Calculations on Heusler Ni2MnSb with DFT-r2SCAN yield a ρ of 8.91 g/cm³, an energy relative to competing phases of 109 meV/atom, a cohesion energy of 3.96 eV atom⁻¹ and a N(E_F) of 0.51 per eV per atom.
Calculations on Sr2Mg2Zn15 in R-3m, #166 with DFT-r2SCAN yield a ρ of 6.14 g/cm³, an energy relative to competing phases of 36 meV/atom, a cohesion energy of 1.72 eV atom⁻¹ and a N(E_F) of 0.37 per eV per atom.
With DFT-r2SCAN, we obtain for Ag2CdGeTe2Se2 in C2 a ρ of 5.79 g/cm³, an energy relative to competing phases of 22 meV/atom and a cohesion energy of 2.82 eV atom⁻¹.
With r²SCAN+rVV10, we obtain for Er5GaS4 in I4/m, #87 a ρ of 8.21 g/cm³, an energy relative to competing phases of 0 meV/atom and a N(E_F) of 0.27 per eV per atom.
With r²SCAN+D4, we obtain for HoSeBr in Pmmn, #59 a ρ of 5.85 g/cm³ and an energy relative to competing phases of -6 meV/atom.
Calculations on Sr4Rh in Cmce, #64 with DFT-r2SCAN yield a ρ of 3.36 g/cm³, an energy relative to competing phases of -1 meV/atom, a cohesion energy of 2.69 eV atom⁻¹ and a N(E_F) of 0.70 per eV per atom.
Calculations on Cu3RuO6 in R-3, #148 with DFT-r2SCAN yield a ρ of 6.40 g/cm³, an energy relative to competing phases of 79 meV/atom, a cohesion energy of 4.26 eV atom⁻¹ and a N(E_F) of 0.29 per eV per atom.
With DFT-PBEsol, we obtain for ZnTi4N3 in P63/mmc, #194 a ρ of 5.64 g/cm³, an energy relative to competing phases of 33 meV/atom and a N(E_F) of 0.55 per eV per atom.
Calculations on Ca16SnV15O48 in P-1, #2 with r²SCAN+U yield a ρ of 4.38 g/cm³ and an energy relative to competing phases of 8 meV/atom.
With DFT-r2SCAN, we obtain for AgCdGaTe3 in Cm a ρ of 5.78 g/cm³, an energy relative to competing phases of 21 meV/atom and a cohesion energy of 2.66 eV atom⁻¹.
Calculations on Sr2NiTaO6 in I4/m, #87 with DFT-r2SCAN yield a ρ of 7.07 g/cm³, an energy relative to competing phases of 28 meV/atom, a cohesion energy of 6.07 eV atom⁻¹ and a N(E_F) of 0.09 per eV per atom.
Calculations on CrVO4-type VPO4 in Cmcm, #63 with r²SCAN+U yield a ρ of 3.75 g/cm³ and an energy relative to competing phases of -46 meV/atom.